Computed values

Formula, Symmetry, Case, Method, Remark, Total magnetic moment per cell [Bohr magnetons], Maximum site-projected spin moment [Bohr magnetons]
HfGe2Si3N8, "C2/m, no. 12", "point defect In_Si (6-fold site), 1 in 6", PBEsol, doubtful, 0.129, 0.024